- trigonal KCu$_3$Se$_2$ (space group P$\bar{3}$m1, No. 164), on the lattice of RbCu3Se2: DFT (r2SCAN) (remark: doubtful: two programs disagree under PBEsol) mean bond length between the K site and its 6 nearest neighbours 3.465 angstrom
- KBaBO3 (space group C2/m): DFT (r2SCAN) mean bond length between the K site and its 6 nearest neighbours 2.648 angstrom